diamond cubic Si (space group Fd-3m), nearest-neighbor V_{Si}–Sn_{Si} pair, charge 0, spin 1, about D3d symmetry, nucleus: Si with 4 Si at 2.36 to 2.39 Å, 3.92 Å from the atom with the most spin, mean of 6 alike by HSE06 (remark: the ground state is unsure; the isotropic part lacks core polarization) -> isotropic ²⁹Si hyperfine coupling a -3.96 MHz, axial ²⁹Si hyperfine coupling b (A∥ = a + 2b) -0.94 MHz